DFT results

According to N12-SX, a (0001)-oriented surface of Sr$_{3}$CoC$_{3}$N$_{3}$ [P6$_{3}$/m] (d$_{slab}$ = 10.7 Å) has a calculated E$_{g}$ of 0.72 eV.
At the HSE12s level, a (10$\bar{1}$1)-oriented surface of Ag$_{2}$Cu$_{2}$In [R$\bar{3}$m] (d$_{slab}$ = 10.0 Å) shows a calculated E$_{g}$ of 0.00 eV.
At the r²SCAN level, a (0 1 0)-oriented surface of MgHg$_{4}$STe$_{4}$ [Imm2] (d$_{slab}$ = 9.1 Å) shows a calculated E$_{g}$ of 1.08 eV.
At the HSE06 level, a sheet of Li2OsCl6 [R-3] (1 layer) (remark: doubtful) shows a calculated E$_{g}$ of 1.40 eV.